Simulation summary

Within HSE, Mg4Zn4S3O2SeTe2 (Pmm2) (remark: doubtful: it includes the strain energy of another functional's geometry) is found to have a formation enthalpy of -1.15 eV atom⁻¹.
Within vdW-DF-cx, substitutional Bi on the Ti site in AlB2-type TiB2 (P6/mmm) (1/8 substitution) is found to have a density of states within about 0.4 eV of the Fermi energy of 0.229 states/eV per atom.
VCr3Rh20 (Fmm2) was studied in GAM (remark: doubtful: it includes the strain energy of another functional's geometry), where its formation enthalpy equals -0.05 eV atom⁻¹.
Within GGA-PBEsol, V3CuAg (Fmm2) (remark: doubtful: it relaxed to a cell whose proportions differ from the given one's by over 8%) is found to have a calculated band-gap energy of 0.00 eV.
Within r²SCAN, a neutral O vacancy (site 1 of 5) in Y3VO7 (C2221) (44-atom cell) is found to have a M_tot per cell of 2 μB and a highest spin moment of any atom of 0.762 μB.
Substitutional Fe on the Nb site in NbCo2 (Fd-3m) (1/8 substitution) was studied in HSE (remark: doubtful: the cells may be in different spin or electronic states, so their differences needn't come from the stated change), where its density of states within about 0.4 eV of the Fermi energy equals 0.472 states/eV per atom and its M_tot per cell equals 35.37 μB.
Within r2SCAN+rVV10, an ultrathin sheet of ZrTi2Sn2S10 (C2/m) (layer number N = 1) (remark: doubtful: it includes the strain energy of another functional's geometry) is found to have a formation enthalpy of -1.12 eV atom⁻¹.
An ultrathin sheet of CaS2O6 (R3) (thickness of 2 layers) was studied in SevenNet-l3i5+D3(BJ) (machine-learned potential), where its energy of cleavage equals 0.17 J/m^2.